Within HSE06 (relaxed in HSE06), interstitial H in amorphous In-Ga-Zn oxide (In:Ga:Zn = 3:2:1) (remark: a learned potential made the glass; the activation energy is too high, to judge by measurements) is found to have a standard deviation over samples of the long-range migration barrier from the deepest site, charge +1 of 0.17 eV. Within HSE, oxygen vacancy in amorphous In–Ga–Zn–O (In:Ga:Zn = 2:3:1) (remark: a learned potential made the glass; not checked against measurements) is found to have a standard deviation over samples of the long-range migration barrier from the deepest site, charge +2 of 0.28 eV.